Ge monovacancy in the vicinity of the Si₀.₅Ge₀.₅(001)/SiO₂ interface with Si₀.₅Ge₀.₅ epitaxially strained to Si, z = 4.9 Å into Si₀.₅Ge₀.₅, with z = 0 at interface 2, site surrounded by 2 Ge and 2 Si nearest neighbours by HISS (remark: one site in one model; not converged with the cell's size; the same calculation in HSE06 missed its lab check) → transition level above valence band of Si0.5Ge0.5 (+1/0) 0.03 eV, transition level above valence band of Si0.5Ge0.5 (0/-1) 0.35 eV